{"compound": "α-MoB2", "space_group": "P6/mmm", "system": "lutetium-for-molybdenum substitution (LuMo), 25% Lu", "method": "HSE06", "N(E) within ~0.4 eV of EF [states/eV per atom]": 0.296}
{"compound": "Al4CuPtSr2", "space_group": "Pm", "method": "r²SCAN", "unit-cell edge length a [Å]": 4.188, "length of lattice vector b [Å]": 7.286, "c-axis length [Å]": 6.130, "theoretical density [g/cm^3]": 5.118, "mean nearest-neighbour distance [Å]": 2.674, "Sr–neighbour distance averaged over the 15 closest atoms [Å]": 3.507}
{"compound": "Mg2Y3Ag", "space_group": "P4/mmm", "method": "r²SCAN", "cell volume per atom [A^3/atom]": 26.3}
{"compound": "MgRh4Al3", "space_group": "P4/mmm", "system": "neutral Rh-on-Al antisite (site 2 of 3), 32-atom cell, from the pure elements", "method": "r²SCAN", "ΔEf [eV]": 3.51}